{"compound": "gaseous Sr(O2CH)2", "system": "name: bis(formato)strontium", "method": "G0W0@ωB97X-D3(BJ)//ωB97X-D3(BJ)", "remark": "not checked against measurements", "binding energy of occupied level 2 counted down from the HOMO, degenerate levels counted once [eV]": 11.2, "binding energy of occupied level 3 counted down from the HOMO, degenerate levels counted once [eV]": 11.7, "binding energy of occupied level 4 counted down from the HOMO, degenerate levels counted once [eV]": 15.0, "binding energy of occupied level 5 counted down from the HOMO, degenerate levels counted once [eV]": 15.8, "binding energy of occupied level 6 counted down from the HOMO, degenerate levels counted once [eV]": 16.6, "binding energy of occupied level 7 counted down from the HOMO, degenerate levels counted once [eV]": 19.8}
{"compound": "gaseous AlH(PH3)", "system": "name: hydrido(phosphine)aluminium", "method": "G0W0@ωB97X-D3(BJ)//ωB97X-D3(BJ)", "remark": "not checked against measurements", "binding energy of occupied level 2 counted down from the HOMO, degenerate levels counted once [eV]": 10.2, "binding energy of occupied level 3 counted down from the HOMO, degenerate levels counted once [eV]": 13.4, "binding energy of occupied level 4 counted down from the HOMO, degenerate levels counted once [eV]": 14.6, "binding energy of occupied level 5 counted down from the HOMO, degenerate levels counted once [eV]": 14.7, "binding energy of occupied level 6 counted down from the HOMO, degenerate levels counted once [eV]": 21.8}
{"compound": "gaseous MgCl(OtBu)", "system": "name: (tert-butoxo)chloromagnesium", "method": "G0W0@ωB97X-D3(BJ)//ωB97X-D3(BJ)", "remark": "not checked against measurements", "binding energy of occupied level 2 counted down from the HOMO, degenerate levels counted once [eV]": 11.6, "binding energy of occupied level 3 counted down from the HOMO, degenerate levels counted once [eV]": 12.4, "binding energy of occupied level 4 counted down from the HOMO, degenerate levels counted once [eV]": 12.6, "binding energy of occupied level 5 counted down from the HOMO, degenerate levels counted once [eV]": 13.1, "binding energy of occupied level 6 counted down from the HOMO, degenerate levels counted once [eV]": 13.3, "binding energy of occupied level 7 counted down from the HOMO, degenerate levels counted once [eV]": 13.9}
{"compound": "gaseous SbF2Cl", "system": "name: chlorodifluoroantimony", "method": "G0W0@ωB97X-D3(BJ)//ωB97X-D3(BJ)", "remark": "not checked against measurements", "binding energy of occupied level 2 counted down from the HOMO, degenerate levels counted once [eV]": 12.5, "binding energy of occupied level 3 counted down from the HOMO, degenerate levels counted once [eV]": 14.5, "binding energy of occupied level 4 counted down from the HOMO, degenerate levels counted once [eV]": 14.7, "binding energy of occupied level 5 counted down from the HOMO, degenerate levels counted once [eV]": 15.1, "binding energy of occupied level 6 counted down from the HOMO, degenerate levels counted once [eV]": 15.7, "binding energy of occupied level 7 counted down from the HOMO, degenerate levels counted once [eV]": 15.9}
{"compound": "gaseous MgCl(SH)", "system": "name: chloro(sulfanyl)magnesium", "method": "G0W0@ωB97X-D3(BJ)//ωB97X-D3(BJ)", "remark": "not checked against measurements", "binding energy of occupied level 2 counted down from the HOMO, degenerate levels counted once [eV]": 11.0, "binding energy of occupied level 3 counted down from the HOMO, degenerate levels counted once [eV]": 11.7, "binding energy of occupied level 4 counted down from the HOMO, degenerate levels counted once [eV]": 12.9, "binding energy of occupied level 5 counted down from the HOMO, degenerate levels counted once [eV]": 14.0, "binding energy of occupied level 6 counted down from the HOMO, degenerate levels counted once [eV]": 22.0, "binding energy of occupied level 7 counted down from the HOMO, degenerate levels counted once [eV]": 24.2}
{"compound": "gaseous SnHBr", "system": "name: bromohydridotin", "method": "G0W0@ωB97X-D3(BJ)//ωB97X-D3(BJ)", "remark": "not checked against measurements", "binding energy of occupied level 2 counted down from the HOMO, degenerate levels counted once [eV]": 10.7, "binding energy of occupied level 3 counted down from the HOMO, degenerate levels counted once [eV]": 11.7, "binding energy of occupied level 4 counted down from the HOMO, degenerate levels counted once [eV]": 15.8, "binding energy of occupied level 5 counted down from the HOMO, degenerate levels counted once [eV]": 23.5}
{"compound": "gaseous BaMe2", "system": "name: dimethylbarium", "method": "G0W0@ωB97X-D3(BJ)//ωB97X-D3(BJ)", "remark": "not checked against measurements", "binding energy of occupied level 2 counted down from the HOMO, degenerate levels counted once [eV]": 7.0, "binding energy of occupied level 3 counted down from the HOMO, degenerate levels counted once [eV]": 11.6, "binding energy of occupied level 4 counted down from the HOMO, degenerate levels counted once [eV]": 19.4}